the aqueous cleavage of the Si-C bond of Si(OH)3-CH2SiH3 (a cluster model of SiC or SiCO) by acid hydrolysis with H3O⁺, no further explicit waters, etchant at 1 mol/L, direct path with no adduct; DLPNO-CCSD(T)/CBS//B3LYP-D4 plus ωB97M-V/SMD solvation (remark: this method missed its lab check; with so few waters the separated reactants lie too high, so the etchant seems too reactive); Gibbs energy of activation at 25 °C taken as the largest increase from the reactants or any preceding minimum 129.0 kJ/mol; per-bond log10 TST rate (rate in s⁻¹) for 1 M etchant at T = 25 °C -9.8
reaction of the OH⁻ anion with SiH2F–GeH3 (model compound for SiGe) that cleaves the Si–Ge linkage in water, microsolvated by 3 extra waters, 1 mol/L etchant, associative route; LC-ωPBE-D3(BJ)/SMD//B3LYP-D4 (remark: this method missed its lab check; rough, as its top isn't a saddle; ωB97M-V's barriers for Ge and SiGe are far above those from measured etch rates); Gibbs energy of activation at 25 °C taken as the largest increase from the reactants or any preceding minimum 36.4 kJ/mol; per-bond log10 TST rate (rate in s⁻¹) for 1 M etchant at T = 25 °C 6.4